- AlFeRuMn (space group R3m, #160), neutral antisite Mn on the Al sublattice, 32-site supercell, all Δμ = 0 relative to the elemental phases: r²SCAN (remark: doubtful) formation enthalpy 1.3 eV
- HfMnF6 (space group Fm-3m, #225), neutral antisite Mn on the Hf sublattice, 32-site supercell, all Δμ = 0 relative to the elemental phases: r²SCAN (remark: doubtful) formation enthalpy 7.0 eV
- GaIn2P2As (space group Cm, #8), neutral antisite As on the In sublattice (next to 1 As and 3 P), 36-site supercell, all Δμ = 0 relative to the elemental phases: LDA (remark: doubtful: it includes the strain energy of another functional's geometry) formation enthalpy 1.9 eV
- Mg3Y3PdAuCu (space group P3), neutral Au interstitial, 27-atom cell, from the pure elements: r²SCAN formation enthalpy 0.0 eV
- SnSi6C (space group P1), neutral C vacancy, 32-atom cell, from the pure elements: LDA (remark: doubtful: it includes the strain energy of another functional's geometry) formation enthalpy -0.7 eV
- Ga2IrHf5 (space group Fmmm, #69), neutral vacant Ga site, 32-site supercell, all Δμ = 0 relative to the elemental phases: GGA-PBEsol formation enthalpy 2.2 eV
- InCaClBr2 (space group Cmcm, #63), neutral vacant Br site, 30-site supercell, all Δμ = 0 relative to the elemental phases: rVV10 formation enthalpy 4.1 eV
- In4BiTe3 (space group I4/mmm), neutral Te vacancy (site 2 of 2), 32-atom cell, from the pure elements: AM05 (remark: doubtful: it includes the strain energy of another functional's geometry) formation enthalpy 1.5 eV
- GeSi2 (space group Fmmm), neutral Ge vacancy (next to 2 Ge and 2 Si), 60-atom cell, Si-rich: HSE (remark: doubtful: it includes the strain energy of another functional's geometry) formation enthalpy 3.7 eV
- AlCuIrTi (space group F-43m, #216), neutral vacant Cu site, 32-site supercell, all Δμ = 0 relative to the elemental phases: PET-OMAD-S (machine-learned potential) formation enthalpy 0.4 eV
- Al6PtY2Ge4 (space group R-3m, #166), neutral antisite Pt on the Ge sublattice (7-fold site), 52-site supercell, all Δμ = 0 relative to the elemental phases: SOGGA11 (remark: doubtful: it includes the strain energy of another functional's geometry) formation enthalpy -1.0 eV
- Al4CuNi2Co (space group R-3m, #166), neutral antisite Al on the Ni sublattice, 32-site supercell, all Δμ = 0 relative to the elemental phases: r2SCAN+rVV10 formation enthalpy 2.1 eV
- WNbSi2C4 (space group P3m1, #156), neutral vacant W site, 32-site supercell, all Δμ = 0 relative to the elemental phases: AM05 (remark: doubtful: it includes the strain energy of another functional's geometry) formation enthalpy 2.5 eV
- AuHf4S8 (space group I-4m2, #119), neutral antisite Au on the Hf sublattice, 26-site supercell, all Δμ = 0 relative to the elemental phases: r2SCAN+rVV10 (remark: doubtful: it includes the strain energy of another functional's geometry) formation enthalpy 5.0 eV
- GaInScN3 (space group C2, #5), neutral vacant In site (site 1 of 2), 36-site supercell, all Δμ = 0 relative to the elemental phases: LDA (remark: doubtful: it includes the strain energy of another functional's geometry) formation enthalpy 4.7 eV
- Zn7MgO8 (space group C2, #5), neutral vacant O site (site 1 of 4), 32-site supercell, all Δμ = 0 relative to the elemental phases: r²SCAN formation enthalpy 4.1 eV
- HfMgO3 (space group R-3, #148), neutral vacant Mg site, 70-site supercell, all Δμ = 0 relative to the elemental phases: r2SCAN+D3(BJ)-ATM formation enthalpy 10.2 eV
- ZrTaSi (space group P4/nmm), neutral Ta vacancy, 24-atom cell, from the pure elements: r2SCAN+rVV10+SOC formation enthalpy 2.4 eV
- SnCd2S2Se (space group P3m1, #156), neutral antisite Se on the S sublattice (next to 6 Cd), 24-site supercell, all Δμ = 0 relative to the elemental phases: GGA-PBEsol formation enthalpy 0.1 eV
- Cs2TaBr6 (space group Fm-3m), neutral Ta vacancy, 36-atom cell, from the pure elements: GGA-PBEsol formation enthalpy 3.5 eV
- In2GaAl3Sb6 (space group P-4m2), neutral Sb vacancy (site 1 of 3), 24-atom cell, from the pure elements: r2SCAN+D3(BJ)-ATM (remark: doubtful: it includes the strain energy of another functional's geometry) formation enthalpy 3.1 eV
- Sb2SeTe2 (space group P-1, #2), neutral vacant Sb site (next to 2 Se and 4 Te), 30-site supercell, all Δμ = 0 relative to the elemental phases: BLYP+D3(BJ) (remark: doubtful: it includes the strain energy of another functional's geometry) formation enthalpy 1.9 eV
- cubic BaSi2, neutral vacant Si site, 24-atom cell, Si-rich growth conditions: GGA-PBEsol formation enthalpy 1.1 eV
- SnGa3V12 (space group Pmmm, #47), neutral antisite vanadium on the Ga sublattice (site 1 of 2), 32-site supercell, all Δμ = 0 relative to the elemental phases: GGA-PBEsol formation enthalpy 0.5 eV
- Ge2Bi2STe4 (space group R3m), neutral Bi-on-Ge antisite (next to 3 S), 36-atom cell, from the pure elements: HSE (remark: doubtful: it includes the strain energy of another functional's geometry) formation enthalpy -0.1 eV
- PtAgBi6 (space group R-3), neutral Ag vacancy, 32-atom cell, from the pure elements: r²SCAN formation enthalpy 0.5 eV
- Ti3ZrGe2 (space group I4mm, #107), neutral N interstitial, 30-site supercell, all Δμ = 0 relative to the elemental phases: r2SCAN+SOC (remark: doubtful: it includes the strain energy of another functional's geometry) formation enthalpy -0.9 eV
- Sn7Ge9 (space group Cm, #8), neutral vacant Sn site (site 4 of 7), 48-atom cell, Sn-rich growth conditions: GGA-PBEsol formation enthalpy 1.9 eV
- Al2Ga3Sc3N8 (space group P-4, #81), neutral antisite Sc on the Ga sublattice (site 2 of 2), 32-site supercell, all Δμ = 0 relative to the elemental phases: LDA (remark: doubtful: it includes the strain energy of another functional's geometry) formation enthalpy -2.3 eV
- InY2La (space group I-4m2, #119), neutral vacant In site, 36-site supercell, all Δμ = 0 relative to the elemental phases: PET-MAD-S 1.6 (machine-learned potential) formation enthalpy 2.9 eV
- Al4Co2Rh (space group R-3m, #166), neutral Al self-interstitial, 28-site supercell, all Δμ = 0 relative to the elemental phases: r2SCAN+rVV10 formation enthalpy -1.0 eV
- ScZrPSe (space group R3m), neutral Se vacancy, 52-atom cell, from the pure elements: HSE (remark: doubtful: it includes the strain energy of another functional's geometry) formation enthalpy 4.3 eV